{"formula": "Ni(acac)2 adsorbed on Al/Ni-terminated NiAl(110) precovered with 12.2 Al per nm²", "case": "1.64 nm² cell, acac: acetylacetonate", "xc": "rev-vdW-DF2", "remark": "an adsorbed state may be short-lived", "d(Ni_ads–Al_surf), shortest [Å]": 2.90, "d(O_ads–Al_surf), shortest [Å]": 1.82, "d(C_ads–Al_surf), shortest [Å]": 2.06, "adsorbate Ni–C bond length [Å]": 1.98, "r_max(C–C), adsorbate-internal bonds [Å]": 1.53, "d_max(C-O) within the adsorbate [Å]": 1.52}